PBEsol gives ordered LaGa$_{0.5}$Al$_{0.5}$Se$_3$ (#123) a density of states within about 0.2 eV of the Fermi level of 0.286 states/eV per atom. PET-MAD-S 1.6 (machine-learned potential) gives ordered In$_{0.5}$Al$_{0.5}$P$_{0.5}$As$_{0.5}$ (#156) (+4.5% [11$\bar{2}$0] uniaxial strain) a volume of 24.8 Å³ per atom. rev-vdW-DF2 predicts that Pt$_3$SeS$_5$ (#156) ((0001)-plane biaxial strain: -1.5%) has a volume of 18.6 Å³ per atom. PET-OMat-S (machine-learned potential) gives PbCdTe2 (R-3m) (-1.5% biaxial strain in the (0001) plane) a volume of 31.6 Å³ per atom. PBE0@PBE predicts that ZnTe (#216) ((001)-plane biaxial strain: +0.8%) has a calculated band gap of 2.82 eV. Measurements on unstrained ZnTe (sphalerite, F-43m) find a band gap of 2.25 eV (at Γ). PBE+D3(BJ) gives Fe4AsPCl2 (P4mm) (+1% biaxial strain in the (001) plane) a net moment of 1.12 μB per atom. PBE gives KHTa2O6 (R3) an energy of formation of -2.25 eV per atom. PET-OMat-S (machine-learned potential) gives Ta$_2$NbWO$_8$ (#12) ((001)-plane biaxial strain: -2.4%) a volume of 12.1 Å³ per atom.